formula	symmetry	functional	result
F6 P1 Tl1	R-3, #148	DFT-HSE06	calculated VBM–CBM gap 7.36 eV
Co1 Rb1 Se3 Ti1	P21/m, #11	r2SCAN shifted to the HSE06 gap	n(589 nm) at 4° from the a axis 2.73; refractive index at 589 nm for light polarized nearly perpendicular to the ab plane 3.35; refractive index along the b axis at 589 nm 3.22
Al3 Cu1 Pd1	P3m1, #156	DFT-r2SCAN	absolute value of eQV_zz/h at the copper nucleus 2.22 MHz; highest ν_NQR(Cu) 1.11 MHz
Mg1 Pt9 Ta2	P4/mmm, #123	DFT-r2SCAN	ρλ along the worst axis 85.8 ×10⁻¹⁶ Ω m²
Li15 Pd4	I-43d, #220	DFT-r2SCAN	second-order elastic constant C11 43.3 GPa; second-order elastic constant C12 23.8 GPa; second-order elastic constant C44 17.1 GPa
C12H2F8N2S4	P21/c, #14	r2SCAN+rVV10	electron occupation of the 2p subshell per carbon atom 2.3; occupied C 2p band centre relative to the VBM -5.91 eV; electron occupation of the 1s subshell per hydrogen atom 0.5; occupied H 1s band centre relative to the VBM -7.62 eV; electron occupation of the 2p subshell per nitrogen atom 3.6; occupied N 2p band centre relative to the VBM -5.46 eV
Au1 Ca2 Fe1 N1	P4/mmm, #123	DFT-r2SCAN	Drude plasma frequency 3.25 eV; rms Fermi velocity ⟨v_F²⟩^(1/2) 3.01 ×10⁵ m/s; interconnect figure of merit ρλ 16.6 ×10⁻¹⁶ Ω m²; minimum plasma frequency 2.79 eV; maximum Drude plasma frequency 4.01 eV; ρλ product along the best axis 14.6 ×10⁻¹⁶ Ω m²
Ce3CoAlS7	P63	DFT-r2SCAN	net magnetization 0.43 μ_B/atom
Gd3CuO6	P-1	DFT-r2SCAN	Curie-Weiss temperature θCW -19 K
AcCO	C2/m	DFT-r2SCAN	electric field gradient Vzz at Ac 10.7 ×10²¹ V/m²; asymmetry parameter η of the Ac EFG tensor 0.28; electric field gradient Vzz at C -6.63 ×10²¹ V/m²; asymmetry parameter η of the C EFG tensor 0.01; electric field gradient Vzz at O -0.60 ×10²¹ V/m²; asymmetry parameter η of the O EFG tensor 0.35
NbCoRuZn	F-43m	DFT-r2SCAN	interband contribution to ε2 at 3 eV 33; interband contribution to ε2 at 5 eV 8.7
Ga1 Sr2 Zn1	P4/mmm, #123	DFT-r2SCAN	Sr 4d PDOS at EF (states/eV/Sr atom) 0.57; Zn 3d PDOS at EF (states/eV/Zn atom) 0.005; Ga 4s PDOS at EF (states/eV/Ga atom) 0.047; Ga 4p PDOS at EF (states/eV/Ga atom) 0.96